Relaxed structures from a DFT study of the C vacancy at the Lomer edge dislocation in C (Fd-3m)

They can include metastable forms and reference structures, such as a clean host or a free molecule. Learned potentials proposed many of the starting structures, and made any amorphous part.

The defect in the dipole's cell (C559), relaxed in r2SCAN:
559
Lattice="12.608 -12.6352 -1.2587 12.6073 12.6352 1.2585 0 0 10.0687" pbc="T T T"
C 12.571 -11.276 -0.001
C 13.96 -10.38 -0.001
C 11.425 -10.338 -0.001
C 12.896 -7.67 -0.001
C 15.439 -7.691 -0.001
C 7.957 -7.57 -0.001
C 10.42 -7.635 -0.001
C 11.676 -6.761 -0.001
C 14.183 -6.775 -0.001
C 16.749 -6.786 -0.001
C 6.717 -6.721 -0.001
C 9.21 -6.743 -0.001
C 5.481 -4.221 0
C 7.964 -4.223 -0.001
C 10.399 -4.13 0
C 12.868 -4.071 0
C 15.414 -4.038 0
C 18.018 -3.979 -0.001
C 20.641 -3.975 -0.001
C 6.723 -3.424 -0.001
C 4.309 -3.295 -0.001
C 9.137 -3.298 0
C 11.562 -3.189 0
C 14.07 -3.15 0
C 16.654 -3.097 -0.001
C 22.006 -3.091 -0.001
C 19.328 -3.006 -0.002
C 5.923 -0.84 0
C 7.527 -0.84 0
C 0.967 -0.47 0
C 3.487 -0.542 0
C 9.964 -0.543 0
C 12.489 -0.471 0.002
C 15.036 -0.419 0.007
C 23.643 -0.423 0.001
C 17.626 -0.324 -0.01
C 21.046 -0.311 -0.002
C 12.446 -12.161 1.257
C 14.05 -9.487 1.257
C 11.534 -9.448 1.256
C 12.851 -8.567 1.256
C 15.404 -8.603 1.257
C 10.374 -8.509 1.252
C 6.721 -5.888 1.26
C 9.216 -5.892 1.257
C 11.68 -5.877 1.257
C 14.186 -5.866 1.258
C 16.751 -5.858 1.258
C 19.33 -5.852 1.258
C 5.468 -5.055 1.259
C 7.974 -5.058 1.258
C 10.432 -5.002 1.257
C 12.906 -4.969 1.258
C 15.444 -4.951 1.258
C 18.034 -4.912 1.258
C 6.724 -2.616 1.258
C 4.375 -2.429 1.258
C 9.073 -2.432 1.258
C 11.477 -2.296 1.258
C 13.992 -2.253 1.258
C 16.597 -2.188 1.258
C 22.071 -2.186 1.258
C 19.328 -2.078 1.258
C 5.637 -1.667 1.258
C 7.811 -1.667 1.258
C 3.309 -1.428 1.258
C 10.14 -1.431 1.258
C 12.621 -1.36 1.258
C 15.162 -1.311 1.258
C 23.509 -1.31 1.258
C 17.805 -1.198 1.258
C 20.878 -1.191 1.258
C 5.16 1.192 1.258
C 8.291 1.191 1.258
C 2.517 1.311 1.258
C 10.941 1.309 1.258
C 13.516 1.357 1.258
C 16.129 1.423 1.258
C 22.659 1.426 1.258
C 20.218 1.653 1.258
C 6.723 2.078 1.258
C 3.967 2.187 1.258
C 9.483 2.187 1.258
C 12.105 2.258 1.258
C 14.664 2.309 1.258
C 21.567 2.43 1.258
C 17.202 2.515 1.258
C 19.074 2.621 1.258
C 5.425 4.902 1.258
C 8.02 4.903 1.258
C 10.614 4.945 1.258
C 13.155 4.969 1.258
C 15.626 5.01 1.258
C 18.073 5.09 1.258
C 6.722 5.844 1.258
C 9.303 5.851 1.258
C 11.868 5.863 1.258
C 14.372 5.88 1.258
C 16.829 5.911 1.258
C 15.651 8.512 1.258
C 10.638 8.601 1.258
C 13.184 8.568 1.258
C 11.983 9.488 1.258
C 14.49 9.45 1.258
C 12.591 -11.274 2.515
C 13.968 -10.381 2.515
C 11.453 -10.338 2.515
C 12.897 -7.67 2.515
C 15.439 -7.691 2.516
C 7.959 -7.569 2.513
C 10.421 -7.635 2.513
C 11.677 -6.761 2.514
C 14.183 -6.775 2.516
C 16.75 -6.786 2.516
C 6.72 -6.72 2.522
C 9.212 -6.742 2.513
C 5.481 -4.22 2.517
C 7.964 -4.223 2.517
C 10.399 -4.13 2.516
C 12.868 -4.071 2.516
C 15.414 -4.038 2.516
C 18.018 -3.979 2.517
C 20.641 -3.975 2.517
C 6.723 -3.424 2.517
C 4.309 -3.295 2.517
C 9.137 -3.298 2.516
C 11.562 -3.19 2.516
C 14.07 -3.15 2.515
C 16.654 -3.097 2.517
C 22.006 -3.091 2.517
C 19.328 -3.006 2.517
C 5.923 -0.84 2.516
C 7.527 -0.84 2.516
C 0.967 -0.47 2.515
C 3.487 -0.542 2.516
C 9.965 -0.543 2.515
C 12.489 -0.471 2.514
C 15.036 -0.419 2.509
C 23.643 -0.423 2.514
C 17.626 -0.324 2.525
C 21.046 -0.311 2.518
C 4.995 0.317 2.516
C 8.455 0.316 2.516
C 2.381 0.428 2.516
C 11.072 0.427 2.515
C 13.624 0.473 2.514
C 16.173 0.538 2.514
C 22.525 0.54 2.516
C 20.082 0.823 2.536
C 6.724 2.998 2.516
C 4.034 3.089 2.516
C 9.413 3.089 2.516
C 12.007 3.148 2.515
C 14.525 3.191 2.514
C 16.953 3.325 2.52
C 21.703 3.297 2.51
C 19.275 3.431 2.515
C 5.407 3.97 2.516
C 8.039 3.97 2.516
C 10.65 4.033 2.516
C 13.203 4.071 2.514
C 15.672 4.138 2.515
C 20.537 4.221 2.508
C 18.083 4.274 2.541
C 9.301 6.78 2.516
C 11.865 6.772 2.516
C 14.368 6.764 2.517
C 16.827 6.755 2.518
C 15.615 7.642 2.517
C 8.017 7.726 2.516
C 10.606 7.688 2.516
C 13.144 7.67 2.516
C 14.578 10.343 2.517
C 12.066 10.383 2.516
C 13.438 11.278 2.516
C 18.607 0.705 2.729
C 12.455 -12.16 3.775
C 14.055 -9.487 3.774
C 11.547 -9.444 3.774
C 12.857 -8.565 3.774
C 15.406 -8.603 3.775
C 10.389 -8.502 3.773
C 6.723 -5.887 3.777
C 9.218 -5.892 3.774
C 11.681 -5.877 3.774
C 14.186 -5.867 3.774
C 16.751 -5.859 3.775
C 19.33 -5.853 3.775
C 5.468 -5.055 3.776
C 7.976 -5.057 3.776
C 10.433 -5.001 3.774
C 12.906 -4.969 3.774
C 15.444 -4.952 3.775
C 18.034 -4.912 3.775
C 6.724 -2.616 3.775
C 4.375 -2.429 3.775
C 9.073 -2.431 3.774
C 11.476 -2.296 3.774
C 13.988 -2.253 3.773
C 16.583 -2.199 3.781
C 22.071 -2.186 3.776
C 19.322 -2.085 3.779
C 5.637 -1.666 3.775
C 7.811 -1.667 3.775
C 3.31 -1.428 3.775
C 10.139 -1.43 3.774
C 12.617 -1.359 3.773
C 15.156 -1.31 3.773
C 23.51 -1.309 3.775
C 17.776 -1.22 3.79
C 20.878 -1.19 3.777
C 5.162 1.192 3.775
C 8.287 1.191 3.775
C 2.523 1.311 3.774
C 10.927 1.31 3.774
C 13.468 1.36 3.772
C 15.945 1.432 3.771
C 22.722 1.434 3.773
C 18.25 1.661 3.8
C 20.407 1.68 3.777
C 6.723 2.077 3.775
C 3.969 2.186 3.775
C 9.479 2.186 3.774
C 12.089 2.254 3.773
C 14.604 2.296 3.771
C 16.999 2.438 3.774
C 21.661 2.439 3.773
C 19.317 2.625 3.779
C 5.425 4.902 3.775
C 8.02 4.903 3.775
C 10.613 4.945 3.774
C 13.154 4.968 3.774
C 15.625 5.01 3.776
C 18.075 5.093 3.787
C 6.722 5.844 3.775
C 9.303 5.851 3.775
C 11.868 5.863 3.774
C 14.371 5.88 3.775
C 16.827 5.911 3.781
C 15.651 8.512 3.776
C 10.638 8.601 3.775
C 13.184 8.568 3.775
C 11.983 9.488 3.775
C 14.49 9.451 3.775
C 12.596 -11.273 5.034
C 13.971 -10.38 5.034
C 11.459 -10.336 5.034
C 12.9 -7.669 5.034
C 15.44 -7.692 5.034
C 7.97 -7.563 5.034
C 10.428 -7.631 5.034
C 11.68 -6.759 5.034
C 14.184 -6.775 5.033
C 16.75 -6.787 5.034
C 6.721 -6.725 5.034
C 9.218 -6.738 5.034
C 5.481 -4.22 5.034
C 7.965 -4.222 5.034
C 10.399 -4.13 5.033
C 12.867 -4.071 5.033
C 15.411 -4.041 5.035
C 18.016 -3.981 5.035
C 20.641 -3.977 5.034
C 6.723 -3.424 5.034
C 4.308 -3.294 5.034
C 9.137 -3.297 5.033
C 11.561 -3.19 5.033
C 14.068 -3.15 5.033
C 16.647 -3.101 5.036
C 22.007 -3.091 5.034
C 19.329 -3.008 5.035
C 5.923 -0.84 5.034
C 7.526 -0.841 5.033
C 0.972 -0.47 5.033
C 3.489 -0.542 5.034
C 9.959 -0.543 5.033
C 12.475 -0.473 5.033
C 15.01 -0.426 5.033
C 23.652 -0.424 5.033
C 17.61 -0.32 5.041
C 21.047 -0.311 5.035
C 4.996 0.316 5.034
C 8.452 0.316 5.033
C 2.384 0.428 5.033
C 11.064 0.427 5.033
C 13.601 0.474 5.032
C 16.113 0.544 5.034
C 22.548 0.547 5.033
C 20.126 0.852 5.041
C 6.723 2.998 5.033
C 4.036 3.089 5.033
C 9.411 3.089 5.033
C 11.999 3.149 5.033
C 14.505 3.191 5.032
C 16.923 3.309 5.033
C 21.733 3.308 5.032
C 19.324 3.438 5.035
C 5.408 3.97 5.033
C 8.038 3.97 5.033
C 10.647 4.033 5.033
C 13.195 4.071 5.032
C 15.66 4.137 5.033
C 18.088 4.242 5.036
C 20.563 4.235 5.033
C 9.301 6.779 5.034
C 11.865 6.772 5.033
C 14.368 6.764 5.034
C 16.827 6.755 5.036
C 15.615 7.643 5.035
C 8.017 7.726 5.034
C 10.606 7.687 5.034
C 13.144 7.67 5.034
C 14.578 10.343 5.033
C 12.066 10.384 5.033
C 13.439 11.279 5.033
C 18.532 0.845 5.061
C 12.455 -12.16 6.293
C 14.055 -9.487 6.293
C 11.548 -9.444 6.293
C 12.857 -8.565 6.293
C 15.406 -8.603 6.292
C 10.389 -8.501 6.294
C 6.723 -5.887 6.29
C 9.218 -5.892 6.294
C 11.681 -5.876 6.293
C 14.185 -5.868 6.293
C 16.75 -5.86 6.292
C 19.33 -5.853 6.292
C 5.469 -5.055 6.291
C 7.975 -5.057 6.291
C 10.433 -5.001 6.293
C 12.906 -4.969 6.293
C 15.442 -4.954 6.292
C 18.034 -4.914 6.292
C 6.724 -2.616 6.292
C 4.375 -2.429 6.292
C 9.072 -2.432 6.292
C 11.473 -2.296 6.292
C 13.984 -2.255 6.292
C 16.582 -2.194 6.292
C 22.073 -2.186 6.292
C 19.328 -2.082 6.292
C 5.637 -1.667 6.292
C 7.811 -1.668 6.292
C 3.31 -1.428 6.292
C 10.137 -1.43 6.292
C 12.613 -1.36 6.292
C 15.147 -1.312 6.292
C 23.513 -1.309 6.292
C 17.774 -1.2 6.292
C 20.88 -1.19 6.292
C 5.163 1.192 6.292
C 8.285 1.191 6.292
C 2.525 1.312 6.292
C 10.923 1.31 6.292
C 13.458 1.361 6.292
C 15.929 1.435 6.292
C 22.73 1.436 6.292
C 18.244 1.676 6.292
C 20.414 1.68 6.292
C 6.723 2.076 6.292
C 3.97 2.186 6.292
C 9.477 2.186 6.292
C 12.084 2.254 6.292
C 14.594 2.299 6.292
C 16.988 2.442 6.292
C 21.67 2.443 6.292
C 19.326 2.629 6.292
C 5.425 4.902 6.292
C 8.02 4.902 6.292
C 10.612 4.945 6.292
C 13.151 4.968 6.292
C 15.621 5.008 6.292
C 18.076 5.077 6.292
C 6.723 5.843 6.292
C 9.302 5.85 6.292
C 11.867 5.863 6.292
C 14.369 5.88 6.292
C 16.829 5.904 6.292
C 15.65 8.513 6.292
C 10.638 8.601 6.292
C 13.184 8.568 6.292
C 11.984 9.488 6.292
C 14.49 9.451 6.292
C 6.72 -6.719 7.546
C 15.411 -4.041 7.55
C 18.016 -3.981 7.549
C 16.647 -3.101 7.548
C 19.329 -3.008 7.549
C 17.61 -0.32 7.544
C 21.047 -0.311 7.549
C 18.532 0.845 7.523
C 20.126 0.852 7.544
C 19.324 3.438 7.55
C 18.088 4.242 7.548
C 16.827 6.755 7.548
C 15.615 7.643 7.549
C 12.591 -11.274 7.552
C 13.968 -10.381 7.552
C 11.453 -10.338 7.553
C 12.897 -7.67 7.552
C 15.439 -7.692 7.551
C 7.959 -7.569 7.554
C 10.421 -7.635 7.554
C 11.677 -6.761 7.553
C 14.183 -6.775 7.552
C 16.749 -6.787 7.551
C 9.212 -6.742 7.555
C 5.481 -4.22 7.55
C 7.964 -4.223 7.551
C 10.399 -4.13 7.552
C 12.867 -4.071 7.552
C 20.641 -3.977 7.55
C 6.723 -3.424 7.551
C 4.309 -3.295 7.551
C 9.137 -3.298 7.551
C 11.561 -3.189 7.552
C 14.068 -3.15 7.552
C 22.007 -3.091 7.55
C 5.923 -0.84 7.551
C 7.526 -0.841 7.551
C 0.972 -0.47 7.551
C 3.489 -0.542 7.551
C 9.959 -0.543 7.551
C 12.475 -0.473 7.552
C 15.01 -0.426 7.552
C 23.652 -0.424 7.551
C 4.996 0.316 7.551
C 8.452 0.315 7.551
C 2.384 0.428 7.551
C 11.064 0.427 7.552
C 13.601 0.474 7.552
C 16.113 0.544 7.55
C 22.548 0.547 7.551
C 6.723 2.998 7.551
C 4.036 3.089 7.551
C 9.411 3.089 7.551
C 11.999 3.149 7.552
C 14.505 3.191 7.553
C 16.923 3.309 7.551
C 21.733 3.308 7.552
C 5.408 3.97 7.551
C 8.038 3.97 7.551
C 10.647 4.033 7.551
C 13.195 4.071 7.552
C 15.66 4.137 7.552
C 20.563 4.235 7.551
C 9.301 6.779 7.551
C 11.865 6.772 7.551
C 14.368 6.764 7.551
C 8.017 7.725 7.551
C 10.607 7.687 7.551
C 13.144 7.67 7.551
C 14.579 10.343 7.551
C 12.068 10.383 7.551
C 13.44 11.278 7.551
C 12.446 -12.161 8.81
C 14.05 -9.487 8.81
C 11.534 -9.448 8.812
C 12.851 -8.567 8.811
C 15.404 -8.603 8.81
C 10.374 -8.508 8.815
C 6.721 -5.888 8.808
C 9.216 -5.892 8.811
C 11.68 -5.877 8.81
C 14.185 -5.867 8.81
C 16.75 -5.858 8.809
C 19.33 -5.853 8.809
C 5.468 -5.055 8.809
C 7.974 -5.058 8.809
C 10.432 -5.002 8.81
C 12.906 -4.969 8.81
C 15.444 -4.952 8.81
C 18.034 -4.912 8.809
C 6.724 -2.616 8.81
C 4.375 -2.429 8.81
C 9.072 -2.432 8.81
C 11.476 -2.295 8.811
C 13.988 -2.252 8.812
C 16.583 -2.199 8.803
C 22.071 -2.186 8.808
C 19.322 -2.085 8.805
C 5.637 -1.667 8.81
C 7.811 -1.668 8.81
C 3.31 -1.428 8.81
C 10.139 -1.43 8.81
C 12.617 -1.359 8.811
C 15.156 -1.31 8.811
C 23.51 -1.309 8.81
C 17.776 -1.22 8.794
C 20.878 -1.19 8.807
C 5.162 1.192 8.81
C 8.287 1.191 8.81
C 2.523 1.311 8.81
C 10.927 1.31 8.811
C 13.468 1.36 8.812
C 15.945 1.432 8.814
C 22.722 1.434 8.811
C 18.25 1.661 8.784
C 20.407 1.68 8.808
C 6.723 2.077 8.81
C 3.969 2.186 8.81
C 9.479 2.186 8.81
C 12.089 2.254 8.811
C 14.604 2.296 8.814
C 16.999 2.438 8.81
C 21.661 2.439 8.812
C 19.318 2.625 8.805
C 5.425 4.902 8.81
C 8.02 4.902 8.81
C 10.613 4.945 8.81
C 13.154 4.968 8.811
C 15.625 5.01 8.809
C 18.075 5.093 8.797
C 6.723 5.843 8.81
C 9.303 5.851 8.81
C 11.868 5.863 8.81
C 14.371 5.88 8.81
C 16.827 5.911 8.803
C 15.651 8.512 8.809
C 10.638 8.601 8.809
C 13.184 8.568 8.81
C 11.984 9.488 8.81
C 14.49 9.451 8.809
C 18.607 0.705 9.856
C 20.082 0.823 10.049
C 18.083 4.274 10.043
C 4.995 0.316 10.068
C 8.455 0.316 10.068
C 2.381 0.428 10.069
C 11.072 0.427 10.069
C 13.624 0.473 10.071
C 16.174 0.538 10.07
C 22.525 0.54 10.069
C 6.724 2.998 10.068
C 4.034 3.089 10.068
C 9.413 3.089 10.069
C 12.007 3.148 10.069
C 14.525 3.191 10.071
C 16.953 3.325 10.065
C 21.703 3.298 10.074
C 19.275 3.431 10.07
C 5.407 3.97 10.068
C 8.039 3.97 10.068
C 10.65 4.033 10.069
C 13.203 4.071 10.07
C 15.672 4.138 10.07
C 20.537 4.221 10.077
C 9.301 6.779 10.068
C 11.865 6.772 10.068
C 14.368 6.764 10.068
C 16.827 6.755 10.066
C 15.615 7.642 10.067
C 8.017 7.726 10.068
C 10.607 7.688 10.068
C 13.144 7.67 10.068
C 14.579 10.343 10.068
C 12.066 10.384 10.069
C 13.439 11.278 10.069
